rhombohedral PbZn(SO4)2 (space group R-3, no. 148); r2SCAN shifted to the HSE06 gap; refractive index at long wavelengths 1.82; electronic permittivity 3.30; refractive index at 589 nm 1.84; birefringence at long wavelengths 0.029; birefringence at 589 nm 0.030; Abbe number 52
rhombohedral Co3Ge2 (space group R-3m, no. 166); r2SCAN; elastic constant (C11) 293 GPa; elastic constant (C12) 109 GPa; elastic constant (C13) 85.9 GPa; elastic constant (C33) 238 GPa; elastic constant (C44) 74.3 GPa; elastic constant (C14) -11.3 GPa
tetragonal CsICl3 (space group I4/mmm, no. 139); r2SCAN+rVV10; distance to the next valence band 0.25 eV
Na6Ge2Se7 (space group C2/c); r2SCAN+rVV10; mean Bader basin volume (Na) 10.5 Å³; mean Bader basin volume (Ge) 15.4 Å³; mean Bader basin volume (Se) 41.9 Å³
tetragonal Nb5W3 (space group P4/mmm, no. 123); r2SCAN; reflectance (450 nm) 56 %; reflectance (550 nm) 57 %; reflectance (633 nm) 59 %; reflectance (650 nm) 59 %
monoclinic CsCrP2S7 (space group C2, no. 5); r2SCAN; elastic constant (C11) 75.0 GPa; elastic constant (C12) 13.7 GPa; elastic constant (C13) 7.2 GPa; elastic constant (C22) 47.3 GPa; elastic constant (C23) 4.0 GPa; elastic constant (C33) 16.4 GPa
orthorhombic Nb2Zn3Al3 (space group Pmmm, no. 47); r2SCAN; states at the Fermi level per eV per atom of its element (Nb 4d) 0.69; states at the Fermi level per eV per atom of its element (Zn 3d) 0.013; states at the Fermi level per eV per atom of its element (Al 3p) 0.16
SrIrIn3Ga (space group Pmma); r2SCAN; states at the Fermi level per eV per atom of its element (Sr 4d) 0.24; states at the Fermi level per eV per atom of its element (Ir 5d) 0.29; states at the Fermi level per eV per atom of its element (In 5s) 0.022; states at the Fermi level per eV per atom of its element (In 5p) 0.27; states at the Fermi level per eV per atom of its element (Ga 4s) 0.063; states at the Fermi level per eV per atom of its element (Ga 4p) 0.17
orthorhombic niobium monoarsenide (NbAs) (space group Cmcm, no. 63); r2SCAN; interband ε2 (0.5 eV) 73; interband ε2 (0.75 eV) 40; interband ε2 (1 eV) 32; interband ε2 (1.25 eV) 30; interband ε2 (1.5 eV) 24; interband ε2 (2 eV) 21
orthorhombic manganese metatitanate (MnTiO3) (space group Cmcm, no. 63); r2SCAN+U; formation energy -2.75 eV/atom; vs experimental value: MnTiO3 (R-3): formation enthalpy = -1358.5 kJ/mol, or -2.8161 eV/atom (298 K)
tetragonal Fr3MnF6 (space group I4/mmm, no. 139); r2SCAN+U; electron density of states mass 5.5 m_e; effective density of conduction states at 300 K 3.3e+20 per cm³; distance to the next conduction band of its spin 2.27 eV; distance to the conduction bottom of the other spin 2.02 eV; hole mass 2.4 m_e; hole density of states mass 5.2 m_e
β-uranyl dihydroxide; r2SCAN+rVV10; energy above hull 13 meV/atom; cohesive energy 5.46 eV/atom; density 5.91 g/cm³; formation energy with spin-orbit coupling -2.325 eV/atom; vs experimental value: density = 5.73 g/cm³ (β), formation enthalpy = -1533.8 kJ/mol (β, orthorhombic, 298.15 K)